DFT results

We ran r2SCAN on Ti5NbRh6 (Immm) and found that its CIE 1976 lightness is 79, its a* is 3, its CIELAB b* is 4 and its C*$_{ab}$ is 5.

When tetragonal YRh$_{2}$IrC (P4/mmm) is calculated with r2SCAN, the CIE 1976 lightness is 78, the a* is 2, the CIELAB b* is 2 and the C*$_{ab}$ is 3.

When tetragonal Rh$_{5}$Pd (P4/mmm) is calculated with r2SCAN, the CIE 1976 lightness is 92, the a* is 1, the CIELAB b* is 3 and the C*$_{ab}$ is 3.

We ran r2SCAN on orthorhombic VMnRuPt (Pmmm) and found that its CIE 1976 lightness is 82, its a* is 0.00, its CIELAB b* is -4 and its C*$_{ab}$ is 4.

We ran r²SCAN+rVV10 on Ca3Pd2Sb4 (C2/m) and found that its CIE 1976 lightness is 73, its a* is 5, its CIELAB b* is 1 and its C*$_{ab}$ is 5.

We ran r2SCAN on Ta (P63/mmc) and found that its CIE 1976 lightness is 82, its a* is 0.00, its CIELAB b* is -1 and its C*$_{ab}$ is 2.

When tetragonal Zr$_{4}$AgIn$_{5}$ (P4/mmm) is calculated with r2SCAN, the CIE 1976 lightness is 76, the a* is 1, the CIELAB b* is -1 and the C*$_{ab}$ is 2.

When hexagonal LaHfAu$_{2}$Ga$_{2}$ (P$\bar{6}$m2) is calculated with r2SCAN, the CIE 1976 lightness is 74, the a* is 0.00, the CIELAB b* is 2 and the C*$_{ab}$ is 2.

When rhombohedral Sc$_{4}$IrPd$_{2}$Ag (R$\bar{3}$m) is calculated with r2SCAN, the CIE 1976 lightness is 75, the a* is -6, the CIELAB b* is 22 and the C*$_{ab}$ is 23.

When hexagonal CaNi$_{3}$PdB (P6/mmm) is calculated with r2SCAN, the CIE 1976 lightness is 79, the a* is 0.00, the CIELAB b* is 4 and the C*$_{ab}$ is 4.

When tetragonal ScNb$_{2}$Ru$_{3}$ (P4/mmm) is calculated with r2SCAN, the CIE 1976 lightness is 79, the a* is 1, the CIELAB b* is -1 and the C*$_{ab}$ is 1.

We ran r2SCAN on orthorhombic Nb$_{14}$WPt (Cmmm) and found that its CIE 1976 lightness is 83, its a* is 1, its CIELAB b* is 4 and its C*$_{ab}$ is 4.

We ran r2SCAN on orthorhombic Au$_{4}$In$_{3}$Ge (Pmm2) and found that its CIE 1976 lightness is 91, its a* is 0.00, its CIELAB b* is 1 and its C*$_{ab}$ is 1.

When monoclinic Sc$_{6}$TeSe$_{3}$S$_{2}$ (C2/m) is calculated with r2SCAN, the CIE 1976 lightness is 70, the a* is 8, the CIELAB b* is 43 and the C*$_{ab}$ is 44.

We ran r2SCAN on orthorhombic Mg$_{8}$Au$_{2}$Ge (Immm) and found that its CIE 1976 lightness is 84, its a* is -3, its CIELAB b* is -3 and its C*$_{ab}$ is 4.

We ran r2SCAN on monoclinic La$_{6}$C$_{2}$NF$_{3}$ (C2/m) and found that its CIE 1976 lightness is 51, its a* is 1, its CIELAB b* is 1 and its C*$_{ab}$ is 1.

We ran r2SCAN on cubic ZrPdAgZn (F$\bar{4}$3m) and found that its CIE 1976 lightness is 72, its a* is -4, its CIELAB b* is 6 and its C*$_{ab}$ is 7.

We ran r2SCAN on LaMnCuC (P4/nmm) and found that its CIE 1976 lightness is 76, its a* is -1, its CIELAB b* is 4 and its C*$_{ab}$ is 4.

When orthorhombic Ti$_{2}$NbMo$_{3}$ (Cmmm) is calculated with r2SCAN, the CIE 1976 lightness is 78, the a* is 1, the CIELAB b* is -1 and the C*$_{ab}$ is 1.

We ran r2SCAN on tetragonal W$_{8}$Ru (I4/mmm) and found that its CIE 1976 lightness is 78, its a* is 1, its CIELAB b* is -2 and its C*$_{ab}$ is 3.

We ran r2SCAN on LaNiSi (P21/c) and found that its CIE 1976 lightness is 77, its a* is -3, its CIELAB b* is 4 and its C*$_{ab}$ is 5.

We ran r2SCAN on tetragonal Zr$_{12}$CuAl$_{3}$ (P4/mmm) and found that its CIE 1976 lightness is 80, its a* is 1, its CIELAB b* is 1 and its C*$_{ab}$ is 1.

We ran r2SCAN on tetragonal ZrRhPdGa (I$\bar{4}$m2) and found that its CIE 1976 lightness is 78, its a* is -2, its CIELAB b* is 1 and its C*$_{ab}$ is 2.

We ran r2SCAN on monoclinic Ba$_{2}$PtAg (P2$_{1}$/m) and found that its CIE 1976 lightness is 69, its a* is 5, its CIELAB b* is 3 and its C*$_{ab}$ is 6.